* defect complex of an oxygen vacancy and an added nitrogen atom near the a-Hf0.5Zr0.5O2/a-SiO2 heterointerface, z = 1.2 Å into amorphous Hf0.5Zr0.5O2, with z = 0 at interface 1: r2SCAN (remark: one site in one model; the defect moves or rebonds away from this site; includes a wider rearrangement of the stack; an unsure charge correction; the same calculation in HSE06 missed its lab check) transition level above valence band of amorphous Hf0.5Zr0.5O2 (+4/-1) 1.57 eV